crystal  space group  case  theory  result
trigonal Au2In2Sb  P-3m1, No. 164  (0001) plane strained biaxially by +2%, remaining dimensions unchanged  SevenNet-0 (machine-learned potential)  strain-induced change in total energy 5.331 meV atom⁻¹; ⟨σ_∥⟩ (tension positive) 1.605 GPa
trigonal CdMg2S4Zn  P3m1, No. 156  under biaxial strain of +1.2% in the (0001) plane  HSE06  ε_⊥ (normal to the (0001) plane) -0.956 %
tetragonal BeCaO2  I-42d, No. 122  under biaxial strain of +1% in the (001) plane  DD-PBE0  calculated lowest direct band-gap energy E_dir 7.514 eV; median optical transition energy 12.64 eV
trigonal Br6SbTlZn  P312, No. 149  cell parameters taken from TlCdSbBr6  PBEsol  Debye temperature from elastic wave velocities 114.0 K